Calculated properties

Th₂Al (space group I4/mcm, No. 140) / DFT (r2SCAN) / intensity reflection coefficient at 450 nm: 74 % / intensity reflection coefficient at 550 nm: 73 % / intensity reflection coefficient at 633 nm: 73 % / intensity reflection coefficient at 650 nm: 73 %
MgV₂Pt₉ (space group P4/mmm, No. 123) / DFT (r2SCAN) / max. atomic-sphere spin moment m_s: 1.40 μB
Sc₃Ti₂Zn₃ (space group Immm, No. 71) / DFT (r2SCAN) / V_zz(Ti): -2.70 ×10²¹ V/m² / Ti-site field-gradient asymmetry parameter: 0.02 / absolute value of the nuclear quadrupole coupling constant of titanium: 16.1 MHz / max. NQR freq. (Ti): 3.45 MHz
C₁₇H₁₅N₇O (space group P1̄, No. 2) / hybrid DFT (HSE06) / theoretical E_g^dir: 3.65 eV / theoretical E_gap with SO coupling: 3.62 eV